Simulation summary

Q: What does HSE06 give for monoclinic Cu2HgSiSeS2Te in Cm, monoclinic (+1% uniaxial strain along [001])?
A: The theoretical direct band gap is 1.284 eV, the strain energy per atom is 0.430 meV/atom and the uniaxial stress (tension positive) is 0.623 GPa.